Computed values

* aluminum nitride AlN, S(N)–Ti(Al) center, charge +1, spin 1/2, about Cs symmetry, nucleus: Al with 4 N at 1.86 to 1.91 Å, 3.26 Å from the atom with the most spin, mean of 2 alike: PBEsol on HSE06 geometries ²⁷Al nuclear quadrupole coupling constant (NQCC) 2.48 MHz, local spin population from Voronoi analysis 0.005 electrons